compound, space group, case, method, strain normal to the (0001) plane [%]
trigonal BaPd2Sb2Zr, No. 164, -1.5% biaxial strain in the (0001) plane, DFT-r2SCAN, 1.440
D88 Ge3Mn5, -, +1.2% biaxial strain in the (0001) plane, DFT-PBEsol, -0.374